DFT-PBE predicts that B2 O8 V3 (C2/m, #12) has a crystal density of 4.47 g cm⁻³ and a cohesive energy Ec of 6.32 eV atom⁻¹.
DFT-PBE predicts that Cl1 N1 Zn2 (Pna21, #33) has a crystal density of 4.19 g cm⁻³ and a cohesive energy Ec of 2.72 eV atom⁻¹.
DFT-r2SCAN gives Mn4 Rh1 (Cmmm, #65) a crystal density of 7.61 g cm⁻³, an energy above the convex hull of competing phases of 13 meV/atom, a cohesive energy Ec of 3.92 eV atom⁻¹ and a DOS at the Fermi level of 0.47 per eV per atom.
DFT-r2SCAN predicts that MnCN2 (R-3m) has a crystal density of 3.46 g cm⁻³, an energy above the convex hull of competing phases of -6 meV/atom and a cohesive energy Ec of 5.41 eV atom⁻¹.
r2SCAN+rVV10 predicts that Bi1 K1 O2 (C2/c, #15) has a crystal density of 6.31 g cm⁻³ and a cohesive energy Ec of 3.84 eV atom⁻¹.
DFT-r2SCAN predicts that Ag2BaSiSe4 (I-42m) has a crystal density of 5.50 g cm⁻³, an energy above the convex hull of competing phases of -29 meV/atom and a cohesive energy Ec of 3.75 eV atom⁻¹. As measured, Ag2BaSiSe4 (I-42m) has a density of 5.631 g/cm³ (tetragonal, calculated from X-ray cell).
DFT-r2SCAN predicts that tungsten oxytetrafluoride (WOF4) (I4, #79) has a crystal density of 5.36 g cm⁻³, an energy above the convex hull of competing phases of -20 meV/atom and a cohesive energy Ec of 5.19 eV atom⁻¹. In experiments on WOF4 (monoclinic, C2/m), the density is 5.07 g/cm³ (298 K).
r2SCAN+rVV10 gives Cs1 S2 V1 (Immm, #71) a crystal density of 3.47 g cm⁻³ and a cohesive energy Ec of 4.32 eV atom⁻¹.
DFT-r2SCAN predicts that O6 Pb2 Tc1 Ti1 (Pc, #7) has a crystal density of 8.69 g cm⁻³, an energy above the convex hull of competing phases of 7 meV/atom and a cohesive energy Ec of 5.38 eV atom⁻¹.
r2SCAN+rVV10 gives Br6 Cu2 Pt1 (P-31m, #162) a crystal density of 6.56 g cm⁻³, an energy above the convex hull of competing phases of 61 meV/atom and a cohesive energy Ec of 2.90 eV atom⁻¹.
DFT-r2SCAN predicts that Li1 Mn3 Te4 (R-3m, #166) has a crystal density of 5.80 g cm⁻³, a cohesive energy Ec of 3.17 eV atom⁻¹ and a DOS at the Fermi level of 0.382 per eV per atom.
r2SCAN+U predicts that beta-GaO(OH) (Pmn21) has a crystal density of 5.41 g cm⁻³ and an energy above the convex hull of competing phases of 14 meV/atom. Measurements on GaO(OH) (phase not stated) find a density of 5.23 g/cm³ (orthorhombic).
DFT-r2SCAN gives As3 Cs1 Zn4 (P4/mmm, #123) a crystal density of 5.52 g cm⁻³ and a cohesive energy Ec of 2.30 eV atom⁻¹.
DFT-r2SCAN predicts that Rh4PbBiSb2 (Pm) has a crystal density of 11.28 g cm⁻³, a cohesive energy Ec of 4.37 eV atom⁻¹ and a DOS at the Fermi level of 0.42 per eV per atom.
DFT (LDA) predicts that thallium tetrafluoroaluminate (TlAlF4) (C2/c, #15) has a crystal density of 6.66 g cm⁻³. In experiments on TlAlF4 (tetragonal, P4/mmm), the density is 6.09 g/cm³.
r2SCAN+rVV10 predicts that BiCmBr6 (P-31c) has a crystal density of 5.47 g cm⁻³, an energy above the convex hull of competing phases of 27 meV/atom and a cohesive energy Ec of 3.36 eV atom⁻¹.
r2SCAN+rVV10 predicts that Bi2 Sc1 Te3 U3 (P63/mcm, #193) has a crystal density of 10.24 g cm⁻³, an energy above the convex hull of competing phases of 42 meV/atom, a cohesive energy Ec of 4.71 eV atom⁻¹ and a DOS at the Fermi level of 0.41 per eV per atom.
DFT-r2SCAN gives Be2 Pt1 Zr1 (Fm-3m, #225) a crystal density of 9.72 g cm⁻³, an energy above the convex hull of competing phases of 158 meV/atom, a cohesive energy Ec of 5.32 eV atom⁻¹ and a DOS at the Fermi level of 0.44 per eV per atom.
DFT-r2SCAN gives F3 Li1 Mn1 (R32, #155) a crystal density of 3.54 g cm⁻³, an energy above the convex hull of competing phases of 39 meV/atom and a cohesive energy Ec of 4.45 eV atom⁻¹.
r2SCAN+rVV10 predicts that KInSnS4 (P2/m) has a crystal density of 3.65 g cm⁻³ and a cohesive energy Ec of 3.65 eV atom⁻¹. Experimentally, KInSnS4 (hexagonal) has a density of 3.249 g/cm³ (X-ray density).
DFT-r2SCAN predicts that Cs1 F7 K1 V1 (Pmmn, #59) has a crystal density of 3.44 g cm⁻³, an energy above the convex hull of competing phases of 31 meV/atom and a cohesive energy Ec of 4.28 eV atom⁻¹.
r2SCAN+D4 gives orthorhombic BiSbSe3 a crystal density of 6.60 g cm⁻³ and an energy above the convex hull of competing phases of 10 meV/atom.
DFT-r2SCAN predicts that As3 Na3 Pd1 Tc2 (Cmme, #67) has a crystal density of 5.62 g cm⁻³, an energy above the convex hull of competing phases of -26 meV/atom, a cohesive energy Ec of 3.63 eV atom⁻¹ and a DOS at the Fermi level of 0.30 per eV per atom.
rev-vdW-DF2 predicts that SbNS2Cl6 (Immm) has a crystal density of 2.69 g cm⁻³ and an energy above the convex hull of competing phases of 88 meV/atom.